Calculated properties

O vacancy with added N near the amorphous SiO2/amorphous InGaZnO4 interface, 6.4 Å from interface 1 on the amorphous InGaZnO4 side | HSE06 (remark: one site in one model) | net spin moment of the cell at charge +4 1 Bohr magnetons | shortest bond length of the N atom, to O, charge state +4 1.31 Å | atomic charge of N in the intrinsic atomic orbital basis, charge state +4 0.10 e | Hirshfeld spin on the main spin-bearing atom, N, q = +4 0.50 Bohr magnetons
RhBaGe3 (space group I4mm, no. 107), after r2SCAN structural relaxation | HSE06 + Boltzmann transport with a constant mean free path (remark: not checked against measurements) | transverse ordinary magnetoresistance Δρ/ρ0 (three-axis mean, B × mean free path = 100 T·nm) 0.86 % | transverse ordinary magnetoresistance Δρ/ρ0 (three-axis mean, B × mean free path = 1000 T·nm) 26 % | longitudinal Lorentz-force magnetoresistance Δρ/ρ0 (three-axis mean, B × mean free path = 100 T nm) 0.27 % | longitudinal Lorentz-force magnetoresistance Δρ/ρ0 (three-axis mean, B × mean free path = 1000 T nm) 8.6 %
CH3F_ads → CH3_ads + F_ads on silicon-terminated TiSi2(111) with the C54 structure | RPBE//rev-vdW-DF2 | activation energy from the adsorbed reactant 0.91 eV | energy of the activated complex relative to the reactant in the gas phase 0.97 eV
the gas-phase dissociation MoO2(acac) → MoO(acac) + O, acac: acetylacetonato | PBE0-D3(BJ)//ωB97X-D3(BJ) (remark: not checked against measurements; a ground state's spin is unsure) | BDE at 0 K 6.33 eV